{"compound": "MgCdZnO3", "space_group": "Cm", "system": "neutral interstitial hydrogen, 24-atom simulation cell, +1% equibiaxial strain parallel to (11-20)", "method": "LDA", "calculated width of the largest electronic gap close to EF [eV]": 0.645, "calculated electronic gap between occupied and empty levels [eV]": 0.000}
{"compound": "SiGe (10-10) surface", "space_group": "P63mc", "system": "6.8 Å film with H-terminated surfaces", "measured": "Si0.5Ge0.5 (alloy, amorphous): optical gap = 1.43 eV (film, hydrogenated a-Si,Ge:H, about 50 at.% Ge, magnetron sputtered, Tauc plot)", "method": "r²SCAN", "calculated VBM–CBM gap [eV]": 1.23}
{"compound": "HfZrSe4", "space_group": "P-3m1", "system": "neutral zirconium monovacancy, simulation box of 24 atoms", "method": "PBE+D3(BJ)", "net spin magnetic moment per cell [μB]": 2.024, "largest atomic spin magnetic moment [μB]": 0.201}
{"compound": "GaAlO3 (11-20) surface", "space_group": "R-3", "system": "d_slab = 7.4 Å", "method": "PBE", "conduction band minimum below the vacuum level [eV]": 4.77}
{"compound": "Ga4AlP2As3 (100) surface", "space_group": "I-4m2", "system": "d_slab = 3.9 Å", "method": "PBE", "calculated minimum direct energy gap [eV]": 1.645}
{"compound": "TaW2CN2", "space_group": "Amm2", "system": "(010) surface, 4.4 Å film", "method": "PBE", "average nearest-neighbor distance [Å]": 2.094, "vertical distance between the film's topmost and bottommost nuclei [Å]": 2.707, "shortest interatomic distance [Å]": 2.048}
{"compound": "scandium sesquioxide (10-11) surface", "space_group": "R-3c", "system": "d_slab = 8.9 Å", "method": "WC", "conduction band minimum below the vacuum level [eV]": 1.98}
{"compound": "bismuth oxysulphide", "space_group": "I4/mmm", "method": "PBEsol", "ΔHf [eV/atom]": -1.01}
{"compound": "SnSTe", "space_group": "P3m1", "method": "PBE+D3", "density of states within about 0.4 eV of the Fermi energy [states/eV per atom]": 0.377}
{"compound": "RuGe", "space_group": "Pm-3m", "method": "rev-vdW-DF2", "remark": "doubtful: it includes the strain energy of another functional's geometry", "ΔHf [eV/atom]": -0.09}
{"compound": "bismuth tellurium chloride", "space_group": "P63mc", "system": "2D slab, 3-layer-thick film", "method": "RPBE+D3", "remark": "doubtful", "VBM depth below vacuum [eV]": 6.76}
{"compound": "Sc3In2Ga3BAl3N12", "space_group": "P3", "method": "r²SCAN", "volume [Å^3/atom]": 11.9}
{"compound": "Ga4Al3BN4As4", "space_group": "P3m1", "method": "PBE", "density of states within about 0.4 eV of the Fermi energy [states/eV per atom]": 0.120}
{"compound": "Hf5NbC6", "space_group": "P-3m1", "system": "substitutional tungsten on the niobium site, 1 out of 4", "method": "PBEsol", "density of states within about 0.4 eV of the Fermi energy [states/eV per atom]": 0.214}
{"compound": "Fe2Co5", "space_group": "C2/m", "system": "(100) surface, 12.2 Å film", "method": "PBEsol", "specific surface energy [J m-2]": 2.72}
{"compound": "open-framework elemental silicon (Si24)", "system": "neutral interstitial lithium, 36-atom simulation cell, with respect to the elemental phases", "method": "MACE-MPA-0 (machine-learned potential)", "formation enthalpy [eV]": -0.38}